DFT results

## WSiO4 in I41md
DFT (PBEsol) results
remark: doubtful: the cell and its end members may not have kept one structure
ΔH_mix relative to SiO2 (P42/mnm) and WO2 (P42/mnm): 196.7 meV per atom